Calculated properties

Task: estimate the DFT-HSE06 result for a Ga monovacancy in gallium phosphide (most favourable atomic arrangement for each defect charge) (remark: not checked against measurements).
Answer: Ω_rel for q = -3 with E_F at the valence-band maximum -11.7 Å³, relaxation volume of the defect with charge -3, electron chemical potential at the CBM -2.1 Å³, dΔE_f/dε for (001) in-plane biaxial strain (positive in tension), q = -3, ε_F = 0 at the VBM 73 meV/% and first derivative of the defect formation energy with respect to tensile strain, [110] uniaxial stress, q = -3, Fermi level pinned at the top of the valence band 36 meV/%

Q: What does transition-state theory on r²SCAN+rVV10 give for the reaction HfCp(NMe2)3 → Hf(NMe2)3* + C5H5* (HfCp(NMe2)3 = (cyclopentadienyl)tris(dimethylamido)hafnium) on Co (0001), bare (0.84 nm² slab cell, gas phase at 10 Pa) (remark: this method missed its lab check on sticking probabilities; crowded by its periodic images; from a constrained structure, not a true saddle; with estimated vibrations)?
A: The lg(r_net / s⁻¹) per site, competing pathways excluded, T = 150 °C is 4.1, the lg(r_net / s⁻¹) per site, competing pathways excluded, T = 250 °C is 4.1, the lg(r_net / s⁻¹) per site, competing pathways excluded, T = 350 °C is 4.0 and the lg(r_net / s⁻¹) per site, competing pathways excluded, T = 450 °C is 3.6.

Q: What does DFT-r2SCAN give for LiNi2P2 in I4/mmm (r2SCAN structure)?
A: The ρ₀λ product along a (constant mean free path approximation) is 11.0 ×10⁻¹⁶ Ω m², the (ρ₀λ)_c, constant mean free path is 11.9 ×10⁻¹⁶ Ω m² and the ρ_0λ from the directionally averaged conductivity in the constant-mean-free-path approximation is 11.3 ×10⁻¹⁶ Ω m².

Q: What does harmonic transition-state theory on optB88-vdW//rev-vdW-DF2 give for the reaction Ni(iPr-amd)2* → Ni(iPr-amd)* + iPr-amd* on Al/Ni-terminated NiAl(110) (iPr-amd: N,N'-diisopropylacetamidinate) (remark: the same calculation in rev-vdW-DF2 missed its lab check on barriers; the barrier may be far too high, as the path may not begin at the reactant's lowest pose; only an estimate, as no saddle converged)?
A: The log10 k_fwd (s⁻¹) at 200 °C is 2.9, the log10 k_fwd (s⁻¹) at 300 °C is 4.8, the log10 k_fwd (s⁻¹) at 400 °C is 6.1, the log10 of the reverse rate constant in s⁻¹ at 300 °C, per site at unit coverages is -8.3 and the common logarithm of the reaction probability per molecule striking the surface from the gas at 300 °C is 0.0.